Simulation summary

CuAl0.107B0.893Se2 (I-42d), random alloy by HSE06 => E_c(k ≈ (0.23, 0, 1)) − E_VBM 2.64 eV
orthorhombic NiGe (Pnma, No. 62), isolated As solute atom by r2SCAN (remark: it replaces Ge) => enthalpy of solution at saturation 0.12 eV, ΔV 1.0 Å³ per solute atom
PtPb (P63/mmc), (10-10) surface, ending in Pb over 2 Pt by r2SCAN => WF 4.10 eV
VTiSrO5 (C2/c, No. 15), (100) facet, O termination above O and SrTiVO by r2SCAN => μ_loc (topmost V atoms) 0.55 μ_B
antifluorite K2Te, (110) facet, half a layer of K2Te termination above K2Te by r2SCAN+rVV10 => calculated E_g(surface) 1.96 eV
CdCON2H4Cl2 (P-1), N vacancy, site 2i at 0.23 0.84 0.42 by r2SCAN+rVV10 with HSE06 band edges (remark: further charges may be stable) => E_ZPL (hole capture, initial charge 0) 3.66 eV, Franck–Condon shift for hole capture at charge 0 1.51 eV, mean energy of the phonons coupled to hole capture by a centre of charge 0 37 meV, lower-bound estimate of the Huang–Rhys parameter S for hole trapping in charge state 0 40.5, classical barrier ΔE_b for non-radiative hole capture in the 0 charge state 0.76 eV, luminescence band maximum for radiative capture of a hole by the defect with charge 0 2.15 eV
Zn2MgCa5 (I4/mcm, No. 140), (110) facet, Zn termination above 2 Ca by r2SCAN => WF 3.20 eV
GaVO4 (Cmcm), Cl on O's site, site 8f at 0 0.24 0.03 by r2SCAN with HSE06 band edges (remark: further charges may be stable) => (1+/0) thermodynamic transition level above the valence band edge 2.89 eV, (1+/0) thermodynamic transition level below the conduction band edge 1.87 eV